Formula; Case; Functional; Shortest distance from the molecule's Cl to the surface's Ru [Å]; Height of the precursor's Mo above the undisturbed layer's top heavy atom [Å]; Net Bader charge of the adsorbed molecule [e]
clean Ru(0001) surface; "MoCl5 adsorbed on a full inhibitor layer of acetylacetone (enol) (bound by Hacac → C5H7O2* + ½ H2; 2.5 per nm²), less one molecule per cell,, 1.57 nm² surface unit cell"; r²SCAN+rVV10; 2.41; 0.8; -1.21